Within r2SCAN, MnRu3Co (space group I4mm, No. 107) (lattice fixed to that of MnFe3Co) is found to have an average nearest-neighbor distance of 2.423 Å and an average nearest-neighbor distance at the 8-coordinate Ru site of 2.477 Å. Pb3SSe2 (space group P-3m1, No. 164) (biaxially strained by +1.5% in the (0001) plane, cell otherwise fixed) was studied in r2SCAN, where its average nearest-neighbor distance equals 3.073 Å, its shortest S–neighbor distance in the first coordination shell equals 3.037 Å and its maximum first-shell bond length around sulfur equals 3.037 Å. Within r2SCAN, Na2MoF6 (space group P-31m, No. 162) (biaxially strained by +1.5% in the (10-10) plane, cell otherwise fixed) is found to have an average nearest-neighbor distance of 2.042 Å, a shortest Na–neighbor distance in the first coordination shell of 2.281 Å and a maximum first-shell bond length around sodium of 2.302 Å. Ru4Pt (space group Immm, No. 71) (lattice fixed to that of Ru4Ni) was studied in r2SCAN, where its average nearest-neighbor distance equals 2.579 Å and its average nearest-neighbor distance at the 12-coordinate Pt site equals 2.669 Å. K2In (space group P6/mmm, No. 191) was studied in r2SCAN (remark: doubtful), where its average nearest-neighbor distance equals 3.518 Å. Within HSE06, BaMoS4 (space group I41/a, No. 88) (biaxially strained by +2.4% in the (001) plane, cell otherwise fixed) is found to have an average nearest-neighbor distance of 2.369 Å, a shortest S–neighbor distance in the first coordination shell of 2.179 Å and a maximum first-shell bond length around sulfur of 2.179 Å. Within r2SCAN, Au4Ga3Bi3 (space group P3m1) (on the lattice of Au4Ga3Sb3) is found to have an average nearest-neighbor distance of 2.690 Å and a mean distance between the Bi site and its first-shell neighbors of 3.079 Å. FePtBi6 (space group C2/m) (on the lattice of FePtSb6) was studied in r2SCAN, where its average nearest-neighbor distance equals 2.546 Å and its mean distance between the Bi site and its first-shell neighbors equals 2.768 Å. Ta2MoSe4Te2 (space group P3m1, No. 156) (biaxially strained by +4.5% in the (0001) plane, cell otherwise fixed) was studied in r2SCAN+rVV10, where its average nearest-neighbor distance equals 2.675 Å, its shortest Te–neighbor distance in the first coordination shell equals 2.740 Å and its maximum first-shell bond length around tellurium equals 2.741 Å. Within r2SCAN, Cd6SnSiNF (space group F-43m) (on the lattice of Ca6SnSiNF) is found to have an average nearest-neighbor distance of 2.578 Å and an average nearest-neighbor distance at the 2-coordinate Cd site of 2.414 Å. Within HSE06, CsHgGaF6 (space group P312, No. 149) (shear strain of +4.5% between the [11-20] and [1-100] directions) is found to have an average nearest-neighbor distance of 2.074 Å, a shortest Cs–neighbor distance in the first coordination shell of 2.983 Å and a maximum first-shell bond length around cesium of 3.063 Å. Within r2SCAN, Sn4Se3Te (space group Cmmm, No. 65) (biaxially strained by +2.4% in the (010) plane, cell otherwise fixed) is found to have an average nearest-neighbor distance of 3.036 Å, a shortest Se–neighbor distance in the first coordination shell of 2.980 Å and a maximum first-shell bond length around selenium of 3.127 Å. Within r2SCAN, Sc2CoGaGe (space group C2/m) (on the lattice of Sc2CoSiGe) is found to have an average nearest-neighbor distance of 2.477 Å and an average nearest-neighbor distance at the 9-coordinate Ga site of 2.628 Å. In2Ga5P5Sb2 (space group R3m) (on the lattice of In2Ga5As5Sb2) was studied in r2SCAN, where its average nearest-neighbor distance equals 2.493 Å and its average nearest-neighbor distance at the 4-coordinate P site equals 2.530 Å. Within r2SCAN, PbGe3 (space group I-42d, No. 122) (lattice fixed to that of SnGe3) is found to have an average nearest-neighbor distance of 2.499 Å and an average nearest-neighbor distance at the 4-coordinate Pb site of 2.680 Å. Within r2SCAN, Sn5CdSe6 (space group C2/m, No. 12) (lattice fixed to that of Sn5GeSe6) is found to have an average nearest-neighbor distance of 2.909 Å and an average nearest-neighbor distance at the 6-coordinate Cd site of 2.890 Å.